First-principles data

Calculations on the S_Br defect (site 1 of 2) in Sc4BBr3Cl2 in P-1, No. 2 (site fraction 1/9) with DFT-r2SCAN yield a substitution energy of -0.1 eV.